Computed values

Cs2I4Mg(100) surface (I4/mmm, tetragonal), 8.7 Å slab
functional: MACE-MPA-0 (machine-learned potential)
surface energy σ: 0.14 J m-2